Computed values

HSE06@PBE run on Si2As2O (space group Cmc21) finished: computed bandgap energy = 1.66 eV
PBEsol run on GeSiO4 (space group C2221), (110) surface, 5.0 Å film finished: computed bandgap energy = 4.18 eV
MACE-MPA-0 (machine-learned potential) run on RhIrO₄ (space group Cmmm) (remark: without LO-TO splitting) finished: top zone-centre optical mode = 631 1/cm
HSE06@PBE run on GaAl₂As₃ (space group P3m1), (112̄0)-oriented surface, 6.0-Å-thick slab finished: VBM depth below vacuum = 5.63 eV
PBEsol run on α-ZnCl₂, (110)-oriented surface, 7.8-Å-thick slab finished: average nearest-neighbor distance = 2.200 Å, film thickness measured between the outermost atomic centers = 7.166 Å, minimum atomic pair distance r_min = 2.096 Å
PBE run on sinoite (Si₂N₂O), point defect Bi_{Si}, dopant: Bi, 25% finished: length of lattice vector a = 9.570 Å, b lattice parameter = 5.678 Å, lattice constant c = 5.106 Å, ⟨d⟩ from the doped site to its 4 NNs = 2.212 Å, per-atom volume change ΔV/V0 = 12.49 %
PBEsol run on MgS (space group F4̄3m) finished: computed bandgap energy = 3.32 eV
RPBE run on BeGeAs₂ (space group R3m), (112̄0)-oriented surface, 7.6-Å-thick slab finished: electron affinity (EA) = 4.49 eV
PBE run on Bi₂OSe₂, point defect V_{Bi}× (4-fold site) in a sheet, 20-atom cell, μi = μi(pure element) finished: formation energy E_f = 3.32 eV
PET-OMat-S (machine-learned potential) run on B₆N₃AsP₂ (space group P31m) finished: Voigt–Reuss–Hill shear modulus = 146.5 GPa, Hill-averaged Young's modulus = 353.2 GPa, highest phonon frequency at q = 0 for the cell used in the calculation = 949.0 1/cm, ΔE_mix vs. P3m1 B₂NP and P3m1 B₂NAs = 0.037 meV per atom, νH = 0.206, empirically estimated Vickers hardness = 22.12 GPa
r2SCAN run on YPb2TaO6 (space group Amm2) finished: harmonic mean of the directional hole effective masses = 0.775 m0
HSE06 run on hexagonal diamond Si, (0001)-oriented surface, 9.5-Å-thick slab passivated with hydrogen finished: computed minimum direct band gap = 2.125 eV [observed: bulk Si (Fd-3m): smallest direct gap = 3.5 eV (single crystal, approximate)]